Calculated properties

formula; symmetry; system; method; Sn isomer shift relative to CaSnO3 or SnO2 [mm/s]; Sn Mössbauer ΔE_Q [mm/s]; EFG V_zz (Sn) [×10²¹ V/m²]; (V_xx − V_yy)/V_zz at the Sn site
tetragonal HfTcSn; I4/mmm; 119Sn Mössbauer effect; r2SCAN; 1.64; 0.39; -4.65; 0.00
trigonal BiSnTaO6; P-31c; 119Sn Mössbauer effect; r2SCAN; 0.10; -0.30; 3.57; 0.00
ThCu5Sn; Pnma; 119Sn Mössbauer spectrum; r2SCAN; 1.53; 0.73; -8.76; 0.08
orthorhombic SnTaV2O8; Cmmm; 119Sn Mössbauer effect; r2SCAN; 0.16; 0.85; -9.38; 0.79
orthorhombic MnSnOCl2; Cmcm; 119Sn Mössbauer effect; r2SCAN+rVV10; 3.38; -1.57; 17.2; 0.80
tetragonal ScTiSn; P4/nmm; 119Sn Mössbauer effect; r2SCAN; 1.71; 0.05; -0.55; 0.00
trigonal BaCaAu2Sn2; P-3m1; 119Sn Mössbauer effect; r2SCAN; 1.97; -1.13; 13.7; 0.00
ScNiSn; P-62m; 119Sn Mössbauer spectrum; r2SCAN; 1.64; 0.89; -9.48; 0.94
Ruddlesden–Popper Ba3Sn2O7; -; 119Sn Mössbauer effect; r2SCAN; 0.12; 0.43; -5.18; 0.00
tetragonal Dy2Au2Sn; P42/mnm; 119Sn Mössbauer effect; r2SCAN; 1.96; -0.28; 3.41; 0.00
AuSn2; I4/mcm; 119Sn Mössbauer spectrum; r2SCAN; 2.78; -0.61; 6.39; 0.96
hexagonal CaSn2P2; P63/mmc; 119Sn Mössbauer effect; r2SCAN+rVV10; 2.93; 0.99; -11.9; 0.00
Ga2SnCl8; C2/m; 119Sn Mössbauer spectrum; r2SCAN+rVV10; 4.38; 0.46; -5.02; 0.83
monoclinic Ca2Pd2Sn; C2/c; 119Sn Mössbauer effect; r2SCAN; 1.76; 0.30; -3.61; 0.29
tetragonal Pt9ZnSn2; P4/mmm; 119Sn Mössbauer effect; r2SCAN; 1.45; -0.08; 1.00; 0.00
hexagonal Ca3CuIn3Sn2; P-62m; 119Sn Mössbauer effect; r2SCAN; 2.01; 1.87; -22.6; 0.00